Calculated properties

- Ge9C (R3m, #160), (11-20)-oriented surface, film thickness 5.8 Å: DFT (PBEsol) surface energy 0.72 J/m2
- Sr3Au2Sn2 (C2/m, #12), (001)-oriented surface, film thickness 7.6 Å: optPBE-vdW (remark: doubtful: it includes the strain energy of another functional's geometry) surface energy 0.73 J/m2